formula & space group & case & functional & remark & result \\
\hline
amorphous SnO$_2$ containing an H_i defect & - & averaged across sites & DD-PBE0 & a learned potential made the glass; not checked against measurements & lowest single-hop barrier, charge +1, proton hopping to another O 0.61 eV \\
W2C & P-31m & Hf migration by the vacancy mechanism, on W's site, paired with a vacancy of W & DFT (r2SCAN) & this method missed its lab check & activation energy of diffusion at a fixed vacancy concentration 2.96 eV \\
W$_{48}$N$_{12}$O$_{40}$ (amorphous) & - & melted and then quenched & r2SCAN on PBEsol geometries & a learned potential made the glass & approx. PDOS_W(E$_F$)/ΣPDOS(E$_F$) 89 %; approx. PDOS_N(E$_F$)/ΣPDOS(E$_F$) 2 %; approx. PDOS_O(E$_F$)/ΣPDOS(E$_F$) 9 % \\
hexagonal GeO$_2$ & - & defect pair of N at the O position and N at the O position, charge +1, spin 1/2, about C1 symmetry, nucleus: Ge with 3 O at 1.72 to 1.74 Å and 1 N at 1.95 Å, 1.95 Å from the atom with the most spin & r2SCAN on HSE06 geometries & the isotropic part lacks core polarization & ⁷³Ge isotropic HF parameter a 10.4 MHz; ⁷³Ge axial hyperfine parameter b (defined by A∥ = a + 2b) 0.51 MHz \\
amorphous Ga-Zn-O with Ga:Zn = 1:5 & - & O atom (bonded to 4 Zn; 3.12 Å from the defect) at an O vacancy holding one H (charge +1; as H on metal; the missing O was bonded to 5 Zn; nearest metals Zn at 1.9 Å, Zn at 2.3 Å, Zn at 2.3 Å, Zn at 2.4 Å and Zn at 2.7 Å) & HSE06 on r2SCAN geometries & such values missed their lab check; a learned potential made the glass & ¹⁷O NMR quadrupolar coupling parameter C_Q 3.13 MHz \\
Ca-substituted Pbca Hf$_{0.25}$Zr$_{0.75}$O$_2$ (antipolar orthorhombic), Ca/(all cations) = 6.25%, compensating O vacancy site fraction = 3.12% & - & cell and ions relaxed to zero stress, single Zr$_{23}$Hf$_7$Ca$_2$O$_{62}$ SQS cell & DFT-PBEsol & not checked against measurements & shortest axis of the pseudocubic unit cell 5.016 angstrom; intermediate pseudo-cubic cell parameter 5.105 angstrom; longest edge of the pseudocubic cell 5.256 angstrom \\
Mo(N(CH$_3$)$_2$)4 adsorbed on the (321) face of molybdenum precovered with 7.2 carbon atoms per square nanometre & - & surface cell area 1.67 nm² & rev-vdW-DF2 & the surface itself rearranges; an adsorbed state may be short-lived & minimum Mo-Mo bond length between adsorbate and surface 2.56 angstrom; closest N(ads)–Mo(surf) contact 2.09 angstrom; length of the longest Mo-N bond within the adsorbed species 2.31 angstrom; length of the longest C-N bond within the adsorbed species 1.48 angstrom \\
Si-Ge bond breaking by H2O in the water-solvated SiH$_2$(GeH$_3$)-GeH$_3$ cluster model of SiGe & - & extra explicit H2O: 6, medium: pure water, mechanism: associative & ωB97M-V/SMD//B3LYP-D4 & this method missed its lab check; in ωB97M-V/SMD it lies below a neighboring minimum, so is no barrier from that side & free energy of TS1 with respect to the isolated reactants at 25 °C (Si–O formation with 2 H transfers) 95.4 kJ/mol; ΔG(separated reactants → TS3) at 25 °C with 2 H transfers in TS3 92.1 kJ/mol \\
amorphous In-Ga-O with In:Ga = 3:1 & - & In atom (neighbours O at 2.09, 2.11, 2.17 and 2.21 Å; H at 1.86 Å; nearest metal Ga at 3.40 Å; 1.86 Å from the defect) at an O vacancy with one H 2.6 Å away (charge 0; as H on metal; the missing O was bonded to 2 In and 1 Ga; the metals nearest to the vacant site are Ga at 1.9 Å, In at 2.3 Å, In at 2.3 Å, Ga at 3.0 Å and In at 3.4 Å) & HSE06 on r2SCAN geometries & not checked against measurements; a learned potential made the glass; this method's Ga and In couplings were 30 to 70% too small in two measured radicals; the isotropic part lacks core polarization; this form is never the stable one in HSE06 & isotropic hyperfine constant A$_{iso}$ of ¹¹⁵In -120 MHz; principal hyperfine parameter A$_{ii}$ of ¹¹⁵In (smallest in magnitude) -107 MHz; ¹¹⁵In A-tensor principal value (middle by absolute value) -125 MHz; ¹¹⁵In hyperfine interaction along the principal axis of strongest coupling -128 MHz \\
an extra C atom in amorphous Ta4N & - & in one cell, at the most stable site, with nearby atoms Ta 2.16, Ta 2.18, Ta 2.19, Ta 2.22, Ta 2.25, Ta 2.28 Å away, without zero-point energy & RPBE on rescaled r2SCAN geometries & not checked against measurements; a cell of the glass isn't fully settled; a most stable site has a host atom moved to another place, and a lower one may have been missed; a learned potential made the glass & solution energy per solute atom at the energetically preferred site, with respect to diamond -1.45 eV \\
Si-Si bond of Si(OH)-Si at a corner of an H-terminated ten-atom silicon cluster (a (111) surface model), oxidized by H$_2$O$_2$ in the presence of NH$_3$ in water & - & stepwise oxidation mechanism, with 3 additional explicit waters, etchant as a preformed complex at 1 M & r2SCAN-D4/SMD//B3LYP-D4 & this method missed its lab check & free energy of the pre-reaction complex with respect to the isolated reactants at 25 °C 4.5 kJ/mol; Gibbs free energy of the first transition state (Si-O bond formation) relative to the separated reactants at 25 °C 39.9 kJ/mol; relative free energy ΔG of the adduct IM1 at 25 °C (separated reactants taken as zero) 26.5 kJ/mol; Gibbs energy of the 2nd intermediate with respect to the infinitely separated reactants at 25 °C (bond ruptured, new group attached to the centre) 65.2 kJ/mol; ΔG of the product complex vs. separated reactants (25 °C) -481.5 kJ/mol \\
amorphous Ga2O3 & - & Ga atom (bonded to 4 O; 3.45 Å from the defect) at an O vacancy holding two H (charge 0; as two H on metals; the missing O was bonded to 3 Ga; nearest metals Ga at 1.7 Å, Ga at 2.1 Å, Ga at 2.9 Å, Ga at 3.2 Å and Ga at 3.5 Å) & DFT (r2SCAN) & not checked against measurements; a learned potential made the glass; with the core hole its sign may differ & Ga 1s binding energy shift in the initial-state approximation, relative to the Ga mean in the pristine film -0.16 eV; change in the atom's initial-state Ga 1s binding energy on introducing the defect -0.18 eV \\
ZnO & - & Pt at an interstitial site, most stable configuration on the diffusion path & hybrid DFT (HSE06) & a rival form or path lies close; not checked against measurements & ΔV$_{rel}$ (q = +1, E$_F$ = E$_V$) 22.8 Å3; relaxation volume of the defect with charge +1, electron chemical potential at the CBM 25.4 Å3 \\
step H$_2$O* + Br* → HBr* + OH* on tetragonal MoSi$_2$(110) terminated by Mo/Si & - & - & optB88-vdW//rev-vdW-DF2 & not checked against measurements & reaction energy relative to isolated adsorbed species, without coadsorbate interactions 0.89 eV \\
Mo$_3$Al & Pm$\bar{3}$n, No. 223 & free-standing 0.81 nm diameter [110] nanowire, longitudinal transport at 300 K, one 24-atom Al$_6$Mo$_{18}$ unit per period & PBEsol + non-self-consistent spin-orbit coupling on rescaled r2SCAN geometries & not checked against measurements; functionals differ widely on its moments; its moments gain little, and may vanish with more k-points & Sharvin conductance 2.04 G₀; area-specific ballistic conductance G$_{bal}$/A 0.308 ×10¹⁵ S/m²; ballistic conductance per unit area relative to bulk 0.639; conductivity relative to bulk at the same constant relaxation time 0.143 \\
monoclinic HfO2 & P21/c & F on O's site next to La on Hf's site, charge -1, spin 1/2, on the O site with 3 Hf at a mean 2.08 Å, about C1 symmetry, nucleus: Hf with 6 O at 2.07 to 2.28 Å and 1 F at 2.12 Å, with the most spin & hybrid DFT (HSE06) & hardly checked against measurements for such a metal; this charge is never the stable one; the orbital term is left out, and may be large; the isotropic part lacks core polarization & hafnium-177 hyperfine interaction tensor eigenvalue closest to zero 8.03 MHz; ¹⁷⁷Hf A-tensor eigenvalue of intermediate magnitude -10.7 MHz; principal component of A(¹⁷⁷Hf) with the largest absolute value -18.2 MHz \\
the reaction 3 Al(CH3CH(CH2)CH3)3(g) + Ni(CO)4(g) → NiAl3(s) + 9 CH3C(CH2)CH3(g) + 4 CO(g) + 9/2 H2(g) & - & - & ωB97M-V with measured sublimation enthalpies and rev-vdW-DF2's formation energy of the solid & this method missed its lab check & ΔH$_{rxn}$(298 K) 5.38 eV \\
GaAlSb$_2$ & P$\bar{4}$m2, No. 115 & Pb at the Ga position, chemically ordered alloy & r2SCAN+rVV10 & - & net atomic charge of Pb from Bader analysis, defect charge state +1 0.26 e; net atomic charge of Pb from Bader analysis, defect charge state 0 0.30 e \\
surface reaction CH$_3$OH* → CH$_3$O* + H* over Ru(10$\bar{1}$5) at a chd coverage of 1.2 per nm² & - & 1.69 nm² cell, chd: 1,3-cyclohexadiene & RPBE//rev-vdW-DF2 & not checked against measurements & reaction energy relative to isolated adsorbed species, without coadsorbate interactions -0.77 eV \\
gas-phase dissociative ionization e⁻ + MnCp(CO)(NH3) → MnCp(CO) + NH3⁺ + 2 e⁻ & - & - & r2SCAN-D4//ωB97X-D3(BJ) & not checked against measurements; a ground state's spin is unsure & 0 K thermochemical threshold energy 10.73 eV \\
perovskite-phase CaTiO$_3$ with Pb occupying 1 of the Ca sites in 8 formula units & - & relaxed to zero stress, space group Pm, pseudocubic lattice a ≤ b ≤ c & DFT-PBEsol & not checked against measurements & lattice parameter a 3.812 angstrom; b 3.825 angstrom; c 3.832 angstrom; V per formula unit 55.88 Å3 \\
NiSi$_2$ & Fm$\bar{3}$m, No. 225 & Rh at an interstitial site & DFT (r2SCAN) & not checked against measurements; it pushes an atom of Ni off its site & E$_{sol}$(Rh) vs. bulk Rh 0.20 eV \\
In-Ga-Zn oxide (amorphous, 5:1:6 metal atomic ratio) & - & O atom (neighbours Ga at 1.85 Å (which has 4 O), Zn at 2.10 Å (4 O), Zn at 2.11 Å (4 O), In at 2.48 Å (6 O); 1.64 Å from the defect) at an O vacancy (charge +2; the missing O was bonded to 1 In, 1 Ga and 2 Zn; nearest metals Zn at 1.9 Å, Zn at 2.2 Å, Ga at 2.4 Å, In at 2.6 Å and Zn at 3.1 Å) & HSE06 ΔSCF on r2SCAN geometries & not checked against measurements; a learned potential made the glass; without the cell's charged background, about 0.2 eV higher per unit of positive charge & oxygen 1s core-level binding energy minus its mean value in the film without defects 0.67 eV \\
4H-SiC & P63mc & B on C's site next to Be on Si's site, 4H polytype, charge -2, spin 1/2, on the hexagonal site of Si and the quasi-cubic site of C, about Cs symmetry & hybrid DFT (HSE06) & - & combined contribution of all boron atoms to the net spin magnetisation 0.49 electrons; combined contribution of all beryllium atoms to the net spin magnetisation 0.17 electrons; combined contribution of all carbon atoms to the net spin magnetisation 0.24 electrons; combined contribution of all silicon atoms to the net spin magnetisation 0.10 electrons \\
hydroxylated ($\bar{1}$11) face of monoclinic-phase ZrO$_2$ bearing 4.5 bridging OH groups per square nanometer & - & C atom (bonded to 2 N, and to Zr of the surface) of intact adsorbed 1,3-dimethylimidazol-2-ylidene, adsorbate coverage of 0.75 per nm² & HSE06 ΔSCF on r2SCAN+rVV10 geometries & not checked against measurements; a bond of the surface opens & core-level shift ΔE$_B$ of C 1s referenced to C bonded to 2 N in isolated IMe molecules 0.34 eV \\
In-Ga-Zn oxide (amorphous, 2:3:1 metal atomic ratio) & - & In atom (with a share of the trapped electrons; neighbours O at 2.06, 2.14 and 2.15 Å; nearest metal In at 2.84 Å; 1.44 Å from the defect) at an O vacancy (charge 0; the missing O was bonded to 3 In; nearest metals In at 1.4 Å, In at 2.1 Å, In at 2.2 Å, Ga at 3.1 Å and Zn at 3.3 Å) & DFT (r2SCAN) & a learned potential made the glass & sphere-projected s population difference for the same atom (defective minus defect-free) 0.13 \\
corundum (Al$_2$O$_3$) & - & vanadium at the Al position, spin magnetic moments of 0 and 1 μB in charge states +2 and +1, respectively & DD-r2SCAN + one-dimensional multiphonon theory with HSE06 coupling & such values missed their lab check badly, and real capture can be far faster & σ$_p$(T = 300 K) for direct multiphonon capture of a hole at a defect of charge +1 1.2e-19 cm² \\
an O vacancy near the interface of amorphous Al2O3 on monolayer MoS2 & - & 5.3 Å into the amorphous Al2O3 from interface 2, at a site bonded to 3 Al & HSE06+D3(BJ) & one site in one model; a nearby site is lower; a lower state of another sort isn't counted; not converged with the cell's size; a lower structure may be missing; this method missed its lab check & effective correlation energy U_eff at charge state +1 -1.29 eV \\
GaN & - & defect pair of Mn at the Ga position and Mg at the Ga position, charge 0, spin 3/2, about Cs symmetry, nucleus: Ga with 4 N at 1.94 to 1.98 Å, 3.18 Å from the atom with the most spin, mean of 2 alike & PBEsol on HSE06 geometries & - & ⁶⁹Ga quadrupole coupling constant 11.3 MHz; atomic spin population (Voronoi partitioning) 0.016 electrons \\
AlN & - & defect pair of Y at the Al position and Sc at the Al position, charge 0, atom: N with 2 Al at 1.84 Å, 1 Sc at 2.04 Å and 1 Y at 2.16 Å, 2.0 Å from the defect & HSE06 ΔSCF on r2SCAN geometries & such values missed their lab check & N 1s BE shift vs. pristine crystal -0.74 eV \\
bare C54-TiSi2(001) & - & C atom (bonded to 2 F and 2 C; one of 4 alike) of intact adsorbed octafluorocyclobutane, coverage 0.64 per nm² & RPBE ΔSCF on r2SCAN+rVV10 geometries & not checked against measurements; the thin slab distorts; the surface is metastable, as it has a lower form; at best metastable, as a reacted form is lower & core-level C 1s binding-energy shift (relative to C bonded to 2 F and 2 C in gaseous C4F8, after adding the adsorbate-free surface's work function) -2.54 eV \\
InP & - & defect pair of Si at the In position and O at the P position, charge 0, Cs symmetry, local vibrational mode: the 4th highest of 8 & DFT (r2SCAN) & may lie within the host's longitudinal optical band & mode kinetic energy fraction on the defect Si 0.28; squared amplitude of the normalised mass-weighted eigenvector on a P atom 2.30 Å from the defect Si, larger of 2 such values 0.20; mode KE fraction on one P at 2.30 Å from defect Si (lower of 2 values) 0.19; mode kinetic energy fraction on the defect O 0.11; fraction of the mode's kinetic energy on a P atom 2.40 Å from the defect's Si atom 0.09; angle of the mode eigenvector to a ⟨111⟩ axis at the defect's silicon atom 3 ° \\